{"compound": "RbMgTlF4", "space_group": "I4mm, #107", "system": "on the lattice of KMgTlF4", "method": "B3PW91", "calculated band gap [eV]": 5.69}
{"compound": "HfScB4", "space_group": "P6/mmm, #191", "system": "2 + 2 superlattice", "method": "r2SCAN", "density of states within about 0.4 eV of the Fermi level [states/eV per atom]": 0.189}
{"compound": "Mn5Si", "space_group": "Cmmm, #65", "method": "PET-OMat-S (machine-learned potential)", "volume [Å³/atom]": 11.0}
{"compound": "CoIr2", "space_group": "P-3m1, #164", "method": "r2SCAN", "net moment [μB/atom]": 0.65}
{"compound": "BaSrCl4", "space_group": "P4/nmm", "system": "2 + 2 superlattice", "method": "PBEsol", "birefringence (extraordinary less ordinary index)": 0.004}
{"compound": "Ag2CdSiS4", "space_group": "I-42m, #121", "method": "PBEsol", "remark": "doubtful: two programs disagree under PBEsol", "hole mass (harmonic mean over directions) [m_e]": 0.877}
{"compound": "PbSi4GeC4", "space_group": "Cm, #8", "method": "HSE06", "density of states within about 0.2 eV of the Fermi level [states/eV per atom]": 0.086}
{"compound": "ZnPd2Cu", "space_group": "Fm-3m", "system": "on the lattice of MgPd2Cu", "method": "MACE-MPA-0 (machine-learned potential)", "lowest optical phonon at the zone centre (negative if imaginary) [cm⁻¹]": 117.0}
{"compound": "BaSrCa2P2O", "space_group": "I4mm, #107", "system": "-1% uniaxial strain along [001]", "method": "HSE06", "lattice constant a [Å]": 4.608, "lattice constant c [Å]": 16.12, "density [g/cm³]": 3.716, "mean distance to the nearest neighbour [Å]": 2.660, "shortest distance from P to its first shell of neighbours [Å]": 3.073, "longest distance from P to its first shell of neighbours [Å]": 3.344}
{"compound": "Ba2AsCl", "space_group": "P4/mmm, #123", "method": "PBEsol", "volume [Å³/atom]": 34.2}
{"compound": "YAgCuSi2", "space_group": "I-4m2, #119", "method": "HSE06", "remark": "without LO-TO splitting", "top optical phonon [cm-1]": 478}
{"compound": "YHgO6I", "space_group": "P312, #149", "method": "MACE-MPA-0 (machine-learned potential)", "bulk modulus [GPa]": 121}
{"compound": "rock-salt beryllium telluride", "method": "MACE-MPA-0 (machine-learned potential)", "energy of formation [eV/atom]": 0.09}
{"compound": "Y3PdAg2", "space_group": "P4/mmm, #123", "method": "LDA", "volume [Å³/atom]": 21.4}
{"compound": "PtPd2NiGe2", "space_group": "P-4m2", "method": "PBEsol", "remark": "without LO-TO splitting", "top optical phonon [cm-1]": 275}
{"compound": "Ta2W2Mo", "space_group": "I4mm, #107", "method": "MS-B86bl", "remark": "doubtful: it includes the strain energy of another functional's geometry", "energy of formation [eV/atom]": -0.13}
{"compound": "ZrRhP", "space_group": "F-43m, #216", "method": "r2SCAN", "density [g/cm³]": 7.063, "mean distance to the nearest neighbour [Å]": 2.581, "lattice constant a [Å]": 5.960, "mean distance from the P site to its 4 nearest neighbours [Å]": 2.581}
{"compound": "SrPt2Zn3", "space_group": "P6/mmm, #191", "system": "+2.25% shear strain between [11-20] and [1-100]", "method": "PBEsol", "density of states within about 0.2 eV of the Fermi level [states/eV per atom]": 0.346, "energy relative to the unstrained cell [meV/atom]": 1.248, "shear stress [GPa]": 0.968}
{"compound": "Zn2SnGeP4", "space_group": "I-4", "method": "PET-MAD-S 1.6 (machine-learned potential)", "energy of formation [eV/atom]": -0.28}
{"compound": "Be4CdTe5", "space_group": "I-4m2, #119", "method": "PET-OMat-S (machine-learned potential)", "shear modulus (Hill average) [GPa]": 30.05, "Young's modulus (Hill average) [GPa]": 75.17, "elastic constant C11 [GPa]": 94.35, "elastic constant C12 [GPa]": 17.86, "elastic constant C13 [GPa]": 35.96, "elastic constant C33 [GPa]": 84.23}
{"compound": "NbMo2CrO6", "space_group": "R3, #146", "method": "MS1", "remark": "doubtful: it includes the strain energy of another functional's geometry", "energy of formation [eV/atom]": -1.83}
{"compound": "Al3PSb2", "space_group": "P3m1, #156", "system": "at 1.5 GPa", "method": "PBEsol on HSE06 bands with spin–orbit coupling", "electron mobility at 300 K (mean over directions) [cm²/(V s)]": 1306, "electron mobility at 300 K (in the basal plane) [cm²/(V s)]": 1489, "electron mobility at 300 K (along c) [cm²/(V s)]": 938.0, "hole mobility at 300 K (mean over directions) [cm²/(V s)]": 767.4, "hole mobility at 300 K (in the basal plane) [cm²/(V s)]": 1064, "hole mobility at 300 K (along c) [cm²/(V s)]": 174.2}
{"compound": "Ag2CdVTe4", "space_group": "I-42m, #121", "method": "HISS", "remark": "doubtful: it relaxed to a cell whose proportions differ from the given one's by over 8%", "volume [Å³/atom]": 32.2}
{"compound": "GaAl2BN4", "space_group": "I-4, #82", "system": "-1% biaxial strain in the (001) plane", "method": "PET-MAD-S 1.6 (machine-learned potential)", "energy relative to the unstrained cell [meV/atom]": 2.150, "mean in-plane stress, positive in tension [GPa]": -3.746}
{"compound": "Cs2AlH5", "space_group": "P4/mmm", "method": "PBEsol", "energy of formation [eV/atom]": -0.28}
{"compound": "rock-salt indium(II) telluride", "system": "-3% uniaxial strain along [111], other dimensions held", "method": "CHGNet 0.3.0 (machine-learned potential)", "remark": "without LO-TO splitting", "top optical phonon [cm-1]": 22}
{"compound": "BeCdSe2", "space_group": "Cm, #8", "method": "PET-OMAD-S+D3(BJ) (machine-learned potential)", "volume [Å³/atom]": 21.1}
{"compound": "Cu2In4SbPSe4", "space_group": "C222", "method": "HSE06", "calculated smallest direct gap [eV]": 0.457}
{"compound": "W3MoSi2C6", "space_group": "P3m1, #156", "method": "PBEsol", "lowest optical phonon at the zone centre (negative if imaginary) [cm⁻¹]": 24.88}
{"compound": "In2PbCl6", "space_group": "R3", "method": "r2SCAN", "remark": "without LO-TO splitting", "top optical phonon [cm-1]": 277}
{"compound": "ScAgPb", "space_group": "F-43m, #216", "method": "LDA", "lowest optical phonon at the zone centre (negative if imaginary) [cm⁻¹]": 147.2}
{"compound": "rutile GeO2", "space_group": "P42/mnm", "system": "+1.6% uniaxial strain along [001]", "method": "PBEsol on HSE06 bands with spin–orbit coupling", "electron mobility at 300 K (mean over directions) [cm²/(V s)]": 476.0, "electron mobility at 300 K (along the stress) [cm²/(V s)]": 588.2, "electron mobility at 300 K (across the stress, on average) [cm²/(V s)]": 420.0}